Computed values

compound, space group, case, functional, remark, formation energy [eV per atom]
ruthenium aluminum gallium boride (Ru6Al2GaB6), C2/m, -, SOGGA, doubtful: it includes the strain energy of another functional's geometry, -0.36
A15 Mo3Sn, Pm-3n, -, RPA@r2SCAN, -, -0.02
In2Se3S2, Cm, -, LDA, -, -0.40
Mg5Pd4Pt, P4/mmm, -, MACE-MPA-0 (machine-learned potential), doubtful: it relaxed to a cell whose proportions differ from the given one's by over 8%, -0.76
CuAgSi4P6, Cm, -, SevenNet-0 (machine-learned potential), -, -0.15
hafnium chromium silicide (Hf2CrSi2), C2/m, ferromagnetically ordered, PBEsol, -, -0.69
c-Zr3N4, I-43d, -, r²SCAN, -, -1.80
calcium zirconium nitride (CaZrN2), Imma, -, PBEsol, -, -1.54
Cd2WVN4, P-6m2, -, PET-OMat-S (machine-learned potential), -, -0.11
La2In2SeS5, Cm, -, rev-vdW-DF2, -, -1.35
samarium sulfide (SmS2), P2_1/c, -, rVV10, -, -1.81
ZrPt6Ag intermetallic, Amm2, -, TM, doubtful: it includes the strain energy of another functional's geometry, -0.51
C3H20N4Se10, Fmm2, -, r2SCAN+rVV10, -, -0.06
molybdenum rhenium sulfide (MoReS4), Pmmn, -, mBEEF, doubtful: it includes the strain energy of another functional's geometry, -0.49
TiSiO4, Pmmm, -, LDA, doubtful: it includes the strain energy of another functional's geometry, -3.13
CoNiV2Sb4, P312, -, PET-OMat-S (machine-learned potential), doubtful: it relaxed to a cell whose proportions differ from the given one's by over 8%, -0.06
NbW2S3Te2Se, Cm, -, r2SCAN+rVV10+SOC, doubtful: it includes the strain energy of another functional's geometry, -0.71
Rb3AsS4, I-43m, -, r2SCAN+D3(BJ)-ATM, -, -1.08
Au3Ag2Zn, Cmmm, -, optPBE-vdW, doubtful: it includes the strain energy of another functional's geometry, -0.10
TiNiAl, P63/mmc, -, r²SCAN, -, -0.52
IrRu7 intermetallic, Fm-3m, -, vdW-DF, doubtful: it includes the strain energy of another functional's geometry, 0.11
TaTiCo3Cu intermetallic, R3m, -, AM05, doubtful: it includes the strain energy of another functional's geometry, -0.20
SrCaRh2In8 intermetallic, Pmm2, -, r²SCAN, -, -0.53
CoNiHf3Si4, Cm, -, HSE06, -, -0.74
Zr2TiS2Se4, P3m1, -, mBEEF, doubtful: it includes the strain energy of another functional's geometry, -1.42
Ta2Sn3S6Se4, P3m1, -, HSE06, doubtful: it includes the strain energy of another functional's geometry, -0.59
Hg2Mg3S4Se, R3m, -, SevenNet-0 (machine-learned potential), -, -0.86
VPdPt intermetallic, Fmm2, -, r2SCAN+SOC, doubtful: it includes the strain energy of another functional's geometry, -0.45
indium gallium silicide (In8GaSi), P1, -, GAM, -, 0.13
barium strontium copper oxide (BaSrCu3O5), C2/m, "C2/m chemical order, 80% hetero-pairs", LDA, doubtful: it includes the strain energy of another functional's geometry, -1.77
Zr2PtSiGe, I4/m, -, r2SCAN+SOC, -, -0.98
AgAu2PSe4, I-42m, -, HSE06, -, -0.05